| crystal | symmetry | functional | result |
|---|---|---|---|
| trigonal Cs3YAsO3(AsO4) | No. 156 | r2SCAN meta-GGA | density 4.82 g/cm³; energy above competing phases -4 meV/atom; cohesive energy 4.64 eV/atom |
| cubic Na3OBr | No. 221 | r2SCAN meta-GGA | hole self-trapping energy 0.62 eV; depth of the self-trapped hole's level 1.52 eV |